crystal; space group; case; method; result
tantalum niobium oxide TaNb3O8; Cmmm; -; r2SCAN meta-GGA; "a-axis length 6.871 Å; b-axis lattice constant 6.974 Å; lattice parameter c 5.920 Å; crystallographic density Dx 6.880 g/cm3; average nearest-neighbor distance 1.997 Å; separation of the closest pair of atoms 1.943 Å"
TiSiN2O; P2_1; Sc-on-Ti substitution, 16.7% Sc-doped; r2SCAN meta-GGA; "a-axis length 5.637 Å; b-axis lattice constant 5.028 Å; lattice parameter c 5.713 Å; avg. dopant–NN distance (4 neighbors) 2.051 Å; change in average atomic volume 1.777 %"